Calculated properties

According to HSE06, TiVSi [P4/nmm] has a density of states within about 0.2 eV of the Fermi energy of 0.371 states/eV per atom. According to HSE06, Ta2Si [#140] ([110] axis strained uniaxially by +1.6%) has a density of states within about 0.2 eV of the Fermi energy of 0.387 states/eV per atom.